Q: What does rev-vdW-DF2 give for MoOCl4* → MoCl4* + O* on Mo(110) (remark: this method puts whole depositions too far uphill)?
A: The ΔE_rxn (species adsorbed separately) is -1.16 eV.

Q: What does optB88-vdW//r2SCAN+rVV10 give for the reaction Ru(tmm)(CO)3 → Ru(tmm)(CO)2* + CO* (Ru(tmm)(CO)3 = tricarbonyl(trimethylenemethane)ruthenium) at a full inhibitor layer of bis(dimethylamino)dimethylsilane (bound by SiMe2(NMe2)2 → SiC6H17N2* + ½ H2; 1.9 per nm²) on pristine Ru(0001) (1.57 nm² cell) (remark: not checked against measurements; the inhibitors move aside, over an unknown barrier)?
A: The reaction energy from the separated reactants to the adsorbed products is -1.81 eV.